DFT results

Compound, Space group, Case, Functional, Remark, Core-level Ca 2p binding-energy shift (relative to the perfect crystal) [eV], Initial-state part of the Ca 2p shift (relative to the perfect crystal) [eV], Final-state (screening) part of the Ca 2p shift (relative to the perfect crystal) [eV]
CaF2, Fm-3m, "interstitial F next to interstitial H, charge 0, atom: Ca with 9 F at 2.29 to 2.85 Å and 1 H at 2.43 Å, 2.4 Å from the defect", r2SCAN ΔSCF, "such values missed their lab check, which had only other elements", 0.23, 0.28, -0.05